At the r²SCAN level, WRu₃ (Imm2, orthorhombic) shows a ρλ along the worst axis of 8.11 ×10⁻¹⁶ Ω m².